First-principles data

Compound & Space group & Case & Method & Remark & Result \\
\hline
intermediate species in the gas-phase formation of Al(SiH$_{2}$Cl)(CH$_{3}$)$_{2}$ from Al(CH$_{3}$)$_{2}$Cl and SiH$_{2}$ via insertion & - & singlet, with both the old and the new bonds & ωB97M-V//ωB97X-D3(BJ) & not checked against measurements & ΔH_298 with respect to the isolated reactants -136.2 kJ/mol \\
cleavage of the Si–N bond in the silicon nitride model cluster SiF$_{3}$-NHSiH$_{3}$ by aqueous OH⁻ in the presence of N(CH$_{3}$)$_{4}$⁺ & - & 3 further explicit waters, etchant at 1 mol/L, its parts already together, associative path & LC-ωPBE-D3(BJ)/SMD//B3LYP-D4 & this method missed its lab check; ωB97M-V's Si-N barriers are far below those from measured etch rates & effective activation Gibbs energy at 25 °C (maximum rise above the lowest preceding minimum, reactants included) 59.7 kJ/mol; log10 of the Eyring rate constant per bond (s⁻¹) at 25 °C and 1 M preassociated etchant 2.3 \\
interstitial Au in amorphous Ta$_{2}$N & - & relaxed from the largest voids, mean over sites & r2SCAN & a learned potential made the glass & Au Bader charge at the local minimum -1.18 e; atoms-in-molecules (AIM) volume of Au at its stable site 21.3 Å³; atomic magnetic moment of Au at a local energy minimum 0.0 μB; d$_{NN}$ of Au at its relaxed site 2.54 angstrom \\
the reaction SiFI2* → SiI2* + F* on Si/Ti-terminated C54-TiSi2(131) (axes a < b < c) & - & - & harmonic transition-state theory on RPBE//rev-vdW-DF2 & the barrier may be far too high, as the path may not begin at the reactant's lowest pose; further bonds break past the saddle & lg(k$_{fwd}$/s⁻¹) at 200 °C 8.5; lg(k$_{fwd}$/s⁻¹) at 300 °C 9.2; lg(k$_{fwd}$/s⁻¹) at 400 °C 9.7; log10 k$_{b}$ (s⁻¹ per site, unit coverages) at 300 °C 6.9 \\
gas-phase ion-pair formation e⁻ + ZrCl(OMe)3 → Zr(OMe)3⁺ + Cl⁻ + e⁻ & - & - & B2GP-PLYP-D3(BJ)//ωB97X-D3(BJ) & not checked against measurements & minimum energy thermochemically required for the reaction at 0 K 7.53 eV \\
the aqueous equilibrium [Zn(C2H7NO)(H2O)4]²⁺ ⇌ [Zn(C2H7NO)(OH)(H2O)]⁺ + 2 H2O + H⁺ & - & ligand, in any protonation state: ethanolamine & ωB97M-V/SMD//B3LYP-D4 with no outer waters and a literature proton hydration energy & this method missed its lab check; the method's mean absolute error on like measurements is 4.1 log units & −log K$_{a}$ at 25 °C 7.4; Δ$_{r}$G° at 25 °C 42.1 kJ/mol \\
the gas-phase reaction SiH3N(C(CH3)(NCH(CH3)2))(CH(CH3)2) → SiH3N(C(CH3)(NCHCH3))(CH(CH3)2) + CH3 & - & - & a collision-limit estimate on ωB97M(2)//PBE0-D3(BJ) with Lindemann falloff & not checked against measurements & upper-limit log10 k (k in s⁻¹) at 300 °C with 100 Pa of N$_{2}$ as bath gas -10.4 \\
monoclinic (P21/c) ZrO2 with Al on 6.25% of the cation sites, Ce on 3.12% of the cation sites and compensating vacancies on 1.56% of the O sites & - & stress-free, one quasi-random Zr29Al2CeO63 cell & r²SCAN+rVV10 & - & average clamped static dielectric constant 20.3; lowest principal clamped static permittivity ε^S 17.4; intermediate principal static κ at fixed strain 21.6; largest principal static dielectric constant at fixed strain 22.1 \\
Cu2O & Pn-3m & Cl on O's site & HSE06 & this charge state isn't settled & shortest Cl–Cu separation, defect charge +1 2.12 angstrom; displacement of Cl from the lattice site in charge state +1 0.01 angstrom; shortest Cl–Cu separation, defect charge 0 2.24 angstrom; displacement of Cl from the lattice site in charge state 0 1.55 angstrom; shortest Cl–Cu separation, defect charge -1 2.28 angstrom; displacement of Cl from the lattice site in charge state -1 1.73 angstrom \\
amorphous mixed oxide of indium, gallium and zinc in the atomic proportions 4:1:1 & - & In atom (bonded to 5 O; 3.57 Å from the defect) at interstitial H (charge -1; as H on metal; nearest metals In at 1.8 Å, In at 2.0 Å, In at 2.4 Å, In at 3.2 Å and In at 3.6 Å) & r2SCAN & such values missed their lab check, which had only other elements; a learned potential made the glass; the structure isn't a minimum in HSE06; usually not the lowest form at this charge; includes a lasting rearrangement of the glass & QCC C_Q for In-115 200 MHz; asymmetry parameter η of the electric field gradient tensor 0.80 \\
dissociative electron attachment to gas-phase RuOBr yielding Br⁻ and RuO & - & - & ωB97M-V//ωB97X-D3(BJ) & not checked against measurements; a ground state's spin is unsure & minimum energy thermochemically required for the reaction at 0 K -0.18 eV \\
second transition state in the aqueous cleavage of the Si-O bond of Si(OSi(OH)3)2F-OSi(OH)3 (a cluster model of SiO2) by water & - & 3 further explicit waters, in pure water, associative path; at this point: H transfer & B3LYP-D4/C-PCM & - & Si–O distance to the leaving group 1.662 angstrom; magnitude of the unstable-mode frequency 372 cm⁻¹ \\
reaction Ta(N(CH3)2)2(NH3)* → Ta(N(CH3)2)2(NH2)* + H* on N-terminated ε-TaN(10-11) & - & - & optB88-vdW//rev-vdW-DF2 & this method puts whole depositions too far uphill & ΔE$_{rxn}$ (species adsorbed separately) -1.26 eV \\
V_O + H near the interface of a-HfO$_{2}$ on a-InGa$_{3}$Zn$_{2}$O$_{8}$ & - & 2.5 Å into the amorphous InGa3Zn2O8 from interface 1 & r2SCAN & one site in one model; includes a wider rearrangement of the stack; a lower structure may be missing; the passivant doesn't stay bonded at the defect; not checked against measurements & ΔE$_{pass}$ relative to H$_{2}$ molecules, E$_{F}$ at mid-gap of a-InGa$_{3}$Zn$_{2}$O$_{8}$ (negative = exothermic) -1.86 eV \\
dinickel silicide & No. 62 & P$_{Ni}$ defect, the 4c Ni site whose nearest neighbor is Si at 2.32 Å & PBEsol + defect scattering theory & not checked against measurements & isotropic average of the dilute-limit defect resistivity per at.% 28.3 μΩ cm per at.% \\
amorphous In-Zn oxide (In:Zn = 1:5) & - & O atom (of a hydroxyl; neighbours Zn at 1.98 Å (which has 4 O), Zn at 2.00 Å (4 O), Zn at 2.13 Å (4 O); H at 0.968 Å; 0.97 Å from the defect) at interstitial H (charge +1; as a hydroxyl; nearest metals Zn at 2.5 Å, Zn at 2.5 Å, Zn at 2.6 Å, Zn at 2.7 Å and Zn at 2.8 Å) & HSE06 ΔSCF on r²SCAN geometries & a learned potential made the glass; includes a lasting rearrangement of the glass; without the cell's charged background, about 0.2 eV higher per unit of positive charge & O 1s BE shift vs. mean O BE of the defect-free film 2.57 eV \\
a-InGaZnO$_{4}$ cooled at a rate of 270 × 10¹² K/s & - & Zn atom (bonded to 5 O; to 4 O without the defect; 3.47 Å from the defect) at an O vacancy holding one H (charge -1; as H on metal; the missing O was bonded to 2 In and 2 Zn; nearest metals Zn at 1.9 Å, In at 2.0 Å, In at 2.5 Å, Zn at 2.8 Å and In at 3.5 Å) & r2SCAN & such values missed their lab check; a learned potential made the glass; metals trap two of the electrons, and in HSE06 such forms are almost never as stable as charge +1; includes a lasting rearrangement of the glass & ⁶⁷Zn NMR quadrupolar coupling parameter C_Q 22.3 MHz; asymmetry parameter η of the electric field gradient tensor 0.47 \\
pair of neutral B and S atoms in vacuum & - & lowest electronic state found, positive if the S end is positive & scalar-relativistic r²SCAN & - & electric dipole moment μ(r = 0.7 Å) -1.26 D; electric dipole moment μ(r = 0.8 Å) 1.70 D; electric dipole moment μ(r = 0.9 Å) 1.23 D; electric dipole moment μ(r = 1 Å) 0.88 D; electric dipole moment μ(r = 1.1 Å) 0.62 D; electric dipole moment μ(r = 1.2 Å) 0.36 D \\
1H-MoS$_{2}$ monolayer, free-standing, with one top-side S point vacancy and one Ga atom & - & - & rev-vdW-DF2 on r²SCAN+rVV10 geometries & not checked against measurements & ΔE‡ for downward passage through the sheet, relative to the landing site on the upper face 5.17 eV; penetration barrier from below, relative to the landing site 4.77 eV \\
Cl at the Σ3 (112)[1-10] symmetric tilt grain boundary in fcc Rh & - & one solute atom per 0.71 nm² & PBEsol & only its sign in r2SCAN was checked against measurements & Rice-Wang ΔW$_{sep}$ per solute, no solute migration to a better surface site after cleavage (< 0 embrittling) -2.30 eV \\
Si(100)-(2×1), with one H on each dimer atom, after replacing 3.4 H per nm² by Br & - & 1.18 nm² cell & HSE06//r²SCAN+rVV10 & r2SCAN+rVV10 missed its lab check on level shifts & change in vacuum level on surface modification, aligned to the potential in the slab interior 0.70 eV \\
Ti substituting for Al at the metastable form of the Σ5 (310)[001] symmetric tilt grain boundary in θ-CuAl2 & - & most stable site, one solute atom per 0.91 nm² & r2SCAN & - & shortest Ti-Al distance from the solute 2.72 angstrom; shortest Ti-Cu distance from the solute 2.85 angstrom; Voronoi polyhedral volume of the Ti solute atom 17.0 Å³ \\
Si(111) substrate with a Si$_{3}$N$_{4}$ overlayer & - & interface 1 & HSE06 & one small model of the interface; this method missed its lab check & height of the Si valence band maximum above that of amorphous Si$_{3}$N$_{4}$ 1.49 eV; conduction band offset (CBO) of amorphous Si$_{3}$N$_{4}$ relative to Si, positive if the amorphous Si$_{3}$N$_{4}$ CBM is higher 1.82 eV \\
organosilica glass (SiCOH) with equimolar CH3 and Si (model composition Si$_{22}$C$_{22}$O$_{33}$H$_{66}$) & - & reaction Si-O + HBr → Si-Br + H-O of one molecule with one Si-O bond, at one 1.64 Å bond picked for a low transition state, with the attacked Si bonded to O at 1.61, O at 1.64, O at 1.64 and C at 1.84 Å, and the leaving O to 2 Si at an angle of 127° to the bond, at the transition state & r²SCAN+rVV10 & the glass is a bond-switching model & Si–O distance for the scissile bond (attacked to departing atom) 2.07 angstrom; interatomic distance from the attacked Si center to the Br of the reacting molecule 2.51 angstrom; distance of the transferred hydrogen atom from the molecule's bromine atom 2.40 angstrom; O(leaving)–H(transferred) distance 0.98 angstrom \\
wurtzite GaN with Zn on 16.7% of the cation sites and Ti on 16.7% of the cation sites & - & stress-free, one quasi-random Ga32Zn8Ti8N48 cell & PBEsol & not checked against measurements & electromechanical coupling factor kt² 2.4 % \\
bare Co(0001) & - & reaction [C2H3O2]* + HfCl4 → Cl* + [C2H3O2]HfCl3* at a full inhibitor layer of acetic acid (bound by AcOH → C2H3O2* + ½ H2; 6.8 per nm²), less one molecule per cell,, 1.47 nm² cell, gas at 10 Pa & transition-state theory on r²SCAN+rVV10 & not checked against measurements; from a constrained structure, not a true saddle; with estimated vibrations & E$_{a}$(from adsorbed state, 250 °C) in the Arrhenius rate law 0.45 eV; log10 of the forward prefactor in s⁻¹ at 250 °C, with the adsorbed state as the initial state 13.1; log10 of the rate constant from the adsorbed state in s⁻¹ at 250 °C 8.8; log10 of the rate constant of the reverse reaction in s⁻¹ at 250 °C 11.0; log10 of the site-normalised forward rate (s⁻¹) at 250 °C, reverse step neglected 4.1 \\
adsorbed C$_{2}$H$_{4}$ on Si-terminated IrSi(011), with lattice axes ordered b < a < c & - & 1.57 nm² cell & rev-vdW-DF2 & not checked against measurements; lies above a mixture of thinner and denser layers in rev-vdW-DF2 & average chemisorption or physisorption energy per adsorbate at 1.9 per nm², negative if bound -1.21 eV; average chemisorption or physisorption energy per adsorbate at 2.5 per nm², negative if bound -1.23 eV; average chemisorption or physisorption energy per adsorbate at 3.8 per nm², negative if bound -1.25 eV \\
gas-phase dissociative ionization e⁻ + SiCl2(OEt) → SiCl2⁺ + OEt + 2 e⁻ & - & - & B2GP-PLYP-D3(BJ)//ωB97X-D3(BJ) & not checked against measurements; a structure keeps a stray imaginary mode & minimum energy thermochemically required for the reaction at 0 K 12.61 eV \\
SiClI2 adsorbed on Si-terminated ZrSi2(021) (axes c < a < b) & - & - & rev-vdW-DF2 & this method missed its lab check & formation energy referenced to gas-phase HCl, SiH$_{4}$, HI and H$_{2}$ -3.52 eV \\
tetragonal HfO$_{2}$ (P42/nmc) doped with nitrogen on 3.12% of the anion sites, charge-balanced by oxygen vacancies on 1.56% of the O sites & - & clamped to the polar phase's (111) plane at 0% biaxial strain, in its own lowest orientation, Hf32O61N2 cell & PBEsol & the same calculation in r2SCAN+rVV10 missed its lab check; the tetragonal cell is distorted, and is tetragonal only on average & average clamped static dielectric constant 37.7; static ε$_{zz}$ at fixed strain, z along the film normal and the fourfold axis at about 55° to z 33.7; lowest principal clamped static permittivity ε^S 21.0; intermediate principal static κ at fixed strain 39.4; largest principal static dielectric constant at fixed strain 52.7 \\
gas-phase dissociative electron attachment e⁻ + GeMe → Ge + CH3⁻ & - & - & ωB97M-V//ωB97X-D3(BJ) & not checked against measurements; an atom's spin-orbit lowering may be too small & minimum energy thermochemically required for the reaction at 0 K 2.56 eV \\
reaction Ti(N(CH3)2)2Cl2* → Ti(N(CH3)2)2Cl* + Cl* on N/Ti-terminated TiN(100) & - & - & harmonic transition-state theory on optB88-vdW//rev-vdW-DF2 & the same calculation in rev-vdW-DF2 missed its lab check on barriers & lg(k$_{fwd}$/s⁻¹) at 200 °C 1.9; lg(k$_{fwd}$/s⁻¹) at 300 °C 3.9; lg(k$_{fwd}$/s⁻¹) at 400 °C 5.4; log10 k$_{b}$ (s⁻¹ per site, unit coverages) at 300 °C 10.1; log10 of the reactive sticking coefficient at 300 °C 0.0 \\